Calculated properties

molybdenum (Mo) (Im-3m, #229), C-H interstitial pair, 108-site supercell, 3.58 Å apart, sharing 1 host neighbour, C beside 6 Mo, H beside 4 Mo by r2SCAN meta-GGA (remark: not checked against measurements; the interaction reaches far, so further shells and periodic images may matter) → binding energy of the complex (positive if association is favoured) 0.081 eV